First-principles data

r²SCAN predicts that LuZrTi4Co6 (I4/mmm) has an electronic density of states near the Fermi level (within about 0.4 eV) of 0.507 states/eV per atom, a spin polarization near EF of 57.27 % and a maximum local spin moment of 1.383 μ_B.
PBEsol gives Sn7C (Pmm2) (+0.75% uniaxial strain parallel to [001]) (remark: without LO-TO splitting) a highest-frequency Γ mode without LO–TO splitting of 488 cm⁻¹.
PBEsol predicts that Ga4AlAs2N3 (P1) (remark: doubtful) has a mean electronic dielectric constant ε∞ of 9.827 and an isotropically averaged refractive index n(λ → ∞) of 3.135.
PBEsol gives GaAl3N3As (P3m1) (-2.4% biaxial strain in the (0001) plane) a lowest zone-center optical phonon frequency (negative if imaginary) of 50.56 cm⁻¹.
HSE06 gives MgZn2Te3 (P3m1) an atomic volume of 30.6 Å³ per atom.
r²SCAN gives B1 BaO (+1% equibiaxial strain in (110), other strain components zero) a strain energy of 1.897 meV atom⁻¹ and a mean in-plane normal stress in the tension-positive convention of 1.681 GPa.
HSE06 predicts that Co2PdSi2 (P4/mbm) has an atomic volume of 11.4 Å³ per atom.
HSE06 gives KAgPbF6 (P312) a calculated VBM–CBM gap of 3.30 eV.
LDA predicts that BiSbS2F2 (Pmn2_1) has a calculated VBM–CBM gap of 1.40 eV.
PBEsol gives LiNbTeO6 (R3) a stiffness matrix element C13 of 78.67 GPa, a stiffness matrix element C33 of 256.6 GPa, a stiffness matrix element C44 of 122.0 GPa, a Voigt-Reuss-Hill Poisson ratio ν_VRH of 0.167, a speed of sound (longitudinal, polycrystalline) of 6.750 km/s and a transverse acoustic velocity vT in polycrystalline form of 4.268 km/s.
PBEsol gives Sr2AuCoSi2 (P-4m2) (remark: not the ground state) a transverse acoustic velocity vT in polycrystalline form of 1.992 km/s and a Debye temperature from elastic constants of 230.8 K.
HSE06 predicts that CsSnH (Ama2) (+0.75% shear strain between [010] and [100]) has a calculated lowest direct bandgap of 1.130 eV, a strain energy of 0.014 meV atom⁻¹ and a shearing stress of 0.020 GPa.